Computed values

BaLaAuTeS₂ (space group Cmcm, orthorhombic) by r²SCAN+rVV10 → pressure coefficient of the band gap dE_g/dP 43.1 meV/GPa, computed dE_g/d ln V -1.64 eV, computed direct-gap volume deformation potential aV -1.69 eV, bulk modulus 38.0 GPa
C13H14MnNO3 (space group C2) by r²SCAN+rVV10 → pressure coefficient of the band gap dE_g/dP 15.9 meV/GPa, computed dE_g/d ln V -0.21 eV, computed direct-gap volume deformation potential aV -0.20 eV, bulk modulus 13.1 GPa